Calculated properties

With PBE, we obtain for ordered SrZr0.5Ti0.5O3(100) (I4/m) (5.7 Å thick) a valence band maximum below the vacuum level of 5.40 eV. With HSE06@PBE, we obtain for an ultrathin sheet of In4Ga2TeSe5 (Cm) (2-layer) a valence band maximum below the vacuum level of 5.84 eV. With PBE+D3, we obtain for Au2S3(010) (Fdd2) (10.8 Å thick) a valence band maximum below the vacuum level of 5.12 eV. Calculations on ordered CdSe0.2Te0.8(11-20) (R3m) (9.1 Å thick) with PBEsol yield a valence band maximum below the vacuum level of 5.36 eV. Calculations on BaSrHgAs2(11-20) (P3m1) (6.9 Å thick) with PBE yield a valence band maximum below the vacuum level of 3.89 eV. Calculations on the (11-20) surface of MgGeN2 (P3m1) (8.1 Å film) with HSE06@PBE yield a valence band maximum below the vacuum level of 5.85 eV. With PBEsol, we obtain for an ultrathin sheet of In3Al3Se4Te2 (remark: doubtful) a valence band maximum below the vacuum level of 5.31 eV. With vdW-DF-C09, we obtain for Cs2FI(100) (P4/mbm) (17.4 Å thick) a valence band maximum below the vacuum level of 2.91 eV. Calculations on an ultrathin sheet of ordered SnS1.5Se0.5 (Cm) (layer count 1) with PBE0@PBE (remark: doubtful) yield a valence band maximum below the vacuum level of 7.12 eV. With PBE, we obtain for an ultrathin sheet of Hf2SnS5O (remark: doubtful) a valence band maximum below the vacuum level of 6.26 eV. With RPBE+D3, we obtain for an ultrathin sheet of ordered Sn0.5Ge0.5SSe (remark: doubtful) a valence band maximum below the vacuum level of 5.77 eV. With HSE06@PBE, we obtain for an ultrathin sheet of BN (Fmm2) (layer count 1) a valence band maximum below the vacuum level of 6.64 eV.